| Crystal | Space group | Case | Theory | Remark | Result |
|---|---|---|---|---|---|
| β-silicon nitride | - | Sb_{Si}, net spin 1 μB at charge 0 and 0 μB at charge -1, in a metastable form at charge -1 | HISS | one charge is never the lowest (negative U); such values missed their lab check | relaxation energy (charge 0, from the geometry of charge -1) 1.19 eV; Huang Rhys factor (charge 0, from the geometry of charge -1) 30; effective phonon energy (charge 0, along the 0/-1 configuration coordinate) 35 meV; relaxation energy (charge -1, from the geometry of charge 0) 1.23 eV; Huang Rhys factor (charge -1, from the geometry of charge 0) 27; effective phonon energy (charge -1, along the 0/-1 configuration coordinate) 40 meV |
| monoclinic hafnium oxide | - | Re_{Hf}, net spin 1 μB at charge -4 and 0 μB at charge -5 | HSE06 | an unsure charge correction; such values missed their lab check | relaxation energy (charge -4, from the geometry of charge -5) 0.82 eV; Huang Rhys factor (charge -4, from the geometry of charge -5) 22; effective phonon energy (charge -4, along the -4/-5 configuration coordinate) 28 meV; relaxation energy (charge -5, from the geometry of charge -4) 0.77 eV; Huang Rhys factor (charge -5, from the geometry of charge -4) 21; effective phonon energy (charge -5, along the -4/-5 configuration coordinate) 28 meV |
| diamond cubic silicon | Fd-3m | Mn_{Si}, net spin 4 μB at charge -1 and 5 μB at charge -2 | DD-r2SCAN | such values missed their lab check | relaxation energy (charge -1, from the geometry of charge -2) 0.10 eV; Huang Rhys factor (charge -1, from the geometry of charge -2) 5.1; effective phonon energy (charge -1, along the -1/-2 configuration coordinate) 19 meV; relaxation energy (charge -2, from the geometry of charge -1) 0.10 eV; Huang Rhys factor (charge -2, from the geometry of charge -1) 5.1; effective phonon energy (charge -2, along the -1/-2 configuration coordinate) 19 meV |
| wurtzite gallium nitride | - | Sc_{Ga}-V_{N}, net spin 0 μB at charge +3 and 1 μB at charge +2, in a metastable form at charge +2 | HISS | the pair isn't bound at some charges; such values missed their lab check | relaxation energy (charge +3, from the geometry of charge +2) 1.14 eV; relaxation energy (charge +2, from the geometry of charge +3) 1.07 eV |